DFT results

r²SCAN-D4//ωB97X-D3(BJ) predicts that the vapor-phase conversion of SiBr<sub>4</sub> and SiH<sub>2</sub>Cl<sub>2</sub> into SiBr<sub>3</sub>Cl and SiH<sub>2</sub>BrCl by exchange of ligands (remark: not checked against measurements) has a ΔH‡ (298 K, singlet path, vs. separated reactants) of 179.1 kJ/mol.
ωB97M-V//ωB97X-D3(BJ) predicts that the gas-phase silylation Pt(MeCp)(CH3)3 + Si2H6 → Pt(MeCp)(SiH3)(CH3)2 + SiH3CH3 (remark: not checked against measurements; part of the path wasn't followed, so the barrier may be higher; a far lower saddle may exist) has a ΔH‡ (298 K, singlet path, vs. separated reactants) of 146.3 kJ/mol.
optB88-vdW//PBE0-D3(BJ) predicts that the gas-phase reaction Pt(CH3)2(CO)2 → Pt(CO)2 + C2H6 (remark: the same calculation in ωB97M-V missed its lab check on main-group barriers) has an enthalpy of activation at 298 K for a single step of 172.5 kJ/mol.
ωB97M-V//PBE0-D3(BJ) predicts that the gas-phase reaction Te(NHtBu)2 → Te(NH2)(NHtBu) + Me2C=CH2 (remark: not checked against measurements) has a ΔH‡ (298 K), one step of 283.0 kJ/mol, a G<sub>TS</sub> − G<sub>reactants</sub> at 298 K and 1 bar, single step of 282 kJ/mol, a G<sub>TS</sub> − G<sub>reactants</sub> at 500 K and 1 bar, single step of 282 kJ/mol and a G<sub>TS</sub> − G<sub>reactants</sub> at 700 K and 1 bar, single step of 281 kJ/mol.
PBE0-D3(BJ) predicts that the gas-phase reaction Hf(CH3O)(MeCp)2(CH3) → Hf(HCHO)(MeCp)2 + CH4 (remark: the same calculation in ωB97M-V missed its lab check on main-group barriers) has an enthalpy of activation at 298 K for a single step of 145.4 kJ/mol and an activation entropy of an individual reaction step at 298 K and 1 bar of -31 J/(mol K).
PBE0-D3(BJ)//ωB97X-D3(BJ) gives the gas-phase oxidative addition RhCp + CH3OH → RhH(CH3O)Cp (remark: the same calculation in ωB97M-V missed its lab check on activation energies) a ΔH‡ (298 K, singlet path, vs. separated reactants) of 2.1 kJ/mol.
PBE0-D3(BJ) predicts that the gas-phase reaction SiH4 + HF → SiH3F + H2 (remark: not checked against measurements; the barrier from the reactants' complex may be much higher) has a Δ‡H (one step, 298 K, from separated reactants) of 122.7 kJ/mol and an Eyring activation entropy of one step at 298 K and 1 bar, with separated reactants as reference of -111 J/(mol K).
optB88-vdW//PBE0-D3(BJ) gives the gas-phase reaction HN(CH3)2 → CH3NCH2 + H2 (remark: the same calculation in ωB97M-V missed its lab check on main-group barriers) an enthalpy of activation at 298 K for a single step of 388.5 kJ/mol.
PBE0-D3(BJ)//ωB97M-V predicts that the gas-phase reaction BMe2Et → BHMe2 + C2H4 (remark: the same calculation in ωB97M-V missed its lab check; the saddle lies below the separated products) has a ΔH‡ (298 K), one step of 143.4 kJ/mol.
PW6B95-D3(BJ)//ωB97X-D3(BJ) gives the gas-phase reaction Hf(CH3)2Cp2 + SiF(OH)(OSiH3)2 → Hf(OSiF(OSiH3)2)(CH3)2Cp + CpH (second reactant: a molecular model of a silanol beside a fluoride; surface modeled: silica) (remark: not checked against measurements; part of the path wasn't followed, so the barrier may be higher) a ΔH‡ (298 K, singlet path, vs. separated reactants) of 58.8 kJ/mol.
ωB97M(2)//PBE0-D3(BJ) predicts that the gas-phase reaction SiH3Me + NH3 → SiH2Me(NH2) + H2 (remark: not checked against measurements; the barrier from the reactants' complex may be much higher) has a Δ‡H (one step, 298 K, from separated reactants) of 175.3 kJ/mol.
r²SCAN-D4//ωB97X-D3(BJ) predicts that the gas-phase reaction of PtCl2(CO) with HCl giving the oxidative-addition product PtHCl3(CO) (remark: the same calculation in ωB97M-V missed its lab check on activation energies) has a ΔH‡ (298 K, singlet path, vs. separated reactants) of -6.6 kJ/mol.
PBE0-D3(BJ) predicts that the gas-phase reaction Al(OEt)3 → Al(OH)(OEt)2 + C2H4 (remark: not checked against measurements) has a ΔH‡ (298 K), one step of 262.0 kJ/mol and a one-step entropy change on activation at 298 K and 1 bar of 15 J/(mol K).
PW6B95-D3(BJ)//ωB97X-D3(BJ) predicts that the vapor-phase conversion of InF<sub>3</sub> and Si<sub>2</sub>H<sub>6</sub> into InHF<sub>2</sub> and SiH<sub>3</sub>SiH<sub>2</sub>F by exchange of ligands (remark: not checked against measurements) has a ΔH‡ (298 K, singlet path, vs. separated reactants) of -15.7 kJ/mol.
ωB97M(2)//PBE0-D3(BJ) gives the gas-phase reaction As(OEt)3 + HF → AsF(OEt)2 + EtOH (remark: not checked against measurements; the barrier from the reactants' complex may be much higher) a Δ‡H (one step, 298 K, from separated reactants) of 50.0 kJ/mol.
ωB97M-V//PBE0-D3(BJ) predicts that the gas-phase reaction Sn(NMe2)4 → SnH(NMe2)3 + MeN=CH2 (remark: not checked against measurements) has a ΔH‡ (298 K), one step of 230.5 kJ/mol, a G<sub>TS</sub> − G<sub>reactants</sub> at 298 K and 1 bar, single step of 228 kJ/mol, a G<sub>TS</sub> − G<sub>reactants</sub> at 500 K and 1 bar, single step of 226 kJ/mol and a G<sub>TS</sub> − G<sub>reactants</sub> at 700 K and 1 bar, single step of 223 kJ/mol.
PBE0-D3(BJ)//ωB97X-D3(BJ) gives the abstraction AlH(CH<sub>3</sub>)<sub>2</sub>(g) + H(g) → AlH(CH<sub>2</sub>)(CH<sub>3</sub>)(g) + H<sub>2</sub>(g) (remark: the same calculation in ωB97M-V missed its lab check on activation energies) an enthalpy of activation at 298 K (doublet pathway, from separated reactants) of 16.3 kJ/mol.
PBE0-D3(BJ)//ωB97X-D3(BJ) predicts that the gas-phase reaction Ru(C2H5)Cp(CO) + SiH3OH → RuH(OSiH3)(C2H5)Cp(CO) (second reactant: a molecular model of a lone silanol, in its smallest model; surface modeled: silica) (remark: not checked against measurements) has a ΔH‡ (298 K, singlet path, vs. separated reactants) of 77.9 kJ/mol.
PW6B95-D3(BJ)//ωB97X-D3(BJ) gives the gas-phase protolysis MoH2Cp2 + HI → MoH2CpI + CpH (remark: the same calculation in ωB97M-V missed its lab check on activation energies; the saddle lies below the separated products) a ΔH‡ (298 K, singlet path, vs. separated reactants) of 82.4 kJ/mol.
ωB97M(2)//PBE0-D3(BJ) gives the gas-phase reaction BiH2Me → BiH + CH4 (remark: not checked against measurements; the products need a change of spin) a ΔH‡ (298 K), one step of 151.8 kJ/mol.
CCSD(T)//PBE0-D3(BJ) predicts that the gas-phase reaction Ge2H6 + H2O → GeH3(OH) + GeH4 (remark: not checked against measurements; the barrier from the reactants' complex may be much higher) has a Δ‡H (one step, 298 K, from separated reactants) of 200.9 kJ/mol.
r²SCAN-D4//ωB97X-D3(BJ) gives the gas-phase protolysis Zn(CH3)2 + HI → Zn(CH3)I + CH4 (remark: the same calculation in ωB97M-V missed its lab check on activation energies) a ΔH‡ (298 K, singlet path, vs. separated reactants) of 8.9 kJ/mol.
CCSD(T)//PBE0-D3(BJ) gives the gas-phase reaction HfEt(NMe2)3 → HfH(NMe2)3 + C2H4 (remark: not checked against measurements) a ΔH‡ (298 K), one step of 146.4 kJ/mol.
r²SCAN-D4//PBE0-D3(BJ) predicts that the gas-phase reaction TeH(OSiMe3) → Te + SiMe3(OH) (remark: not checked against measurements; the products need a change of spin) has a ΔH‡ (298 K), one step of 157.3 kJ/mol.
r²SCAN-D4//ωB97X-D3(BJ) gives the gas-phase reaction Hf(CH3)2Cp2 + C6H5OH → Hf(OC6H5)(CH3)Cp2 + CH4 (second reactant: a molecular model of a phenolic hydroxyl; surface modeled: an oxidised carbon mask, or a resist) (remark: not checked against measurements) a ΔH‡ (298 K, singlet path, vs. separated reactants) of 14.3 kJ/mol.
CCSD(T)//PBE0-D3(BJ) predicts that the gas-phase reaction ReF6 + H2O → ReF5(OH) + HF (remark: not checked against measurements; spin-orbit coupling is treated only roughly; the barrier from the reactants' complex may be much higher) has a Δ‡H (one step, 298 K, from separated reactants) of 68.5 kJ/mol.
ωB97M(2)//PBE0-D3(BJ) gives the gas-phase reaction WF6 + NH3 → WF5(NH2) + HF (remark: not checked against measurements; the barrier from the reactants' complex may be much higher) a Δ‡H (one step, 298 K, from separated reactants) of 90.9 kJ/mol.
r²SCAN-D4//ωB97X-D3(BJ) predicts that the bimolecular gas-phase abstraction step SiH<sub>3</sub> + MoO<sub>2</sub>F<sub>2</sub> → SiH<sub>3</sub>F + MoO<sub>2</sub>F (remark: the same calculation in ωB97M-V missed its lab check on activation energies; a far lower saddle may exist) has an enthalpy of activation at 298 K (doublet pathway, from separated reactants) of -10.4 kJ/mol.
ωB97M-V//PBE0-D3(BJ) predicts that the gas-phase reaction Mo(O)HBr2 → MoOBr + HBr (remark: not checked against measurements; the saddle lies below the separated products; the products need a change of spin) has a ΔH‡ (298 K), one step of 206.1 kJ/mol, a G<sub>TS</sub> − G<sub>reactants</sub> at 298 K and 1 bar, single step of 202 kJ/mol, a G<sub>TS</sub> − G<sub>reactants</sub> at 500 K and 1 bar, single step of 200 kJ/mol and a G<sub>TS</sub> − G<sub>reactants</sub> at 700 K and 1 bar, single step of 199 kJ/mol.
CCSD(T)//PBE0-D3(BJ) predicts that the gas-phase reaction Ir(iPr-amd)(CO)2 + H2 → IrH(CO)2 + HiPr-amd (iPr-amd: N,N'-diisopropylacetamidinato) (remark: not checked against measurements; the saddle lies below the separated products; oxidative addition wasn't searched) has a Δ‡H (one step, 298 K, from separated reactants) of 100.1 kJ/mol.
r²SCAN-D4//PBE0-D3(BJ) predicts that the gas-phase reaction LaMe3 + NH3 → LaMe2(NH2) + CH4 (remark: not checked against measurements; the reactants first form a complex; the barrier from the reactants' complex may be much higher) has a Δ‡H (one step, 298 K, from separated reactants) of -50.9 kJ/mol.
r²SCAN-D4//ωB97X-D3(BJ) gives the gas-phase ligand exchange TaF5 + SiCl4 → TaClF4 + SiCl3F (remark: not checked against measurements) a ΔH‡ (298 K, singlet path, vs. separated reactants) of 51.9 kJ/mol.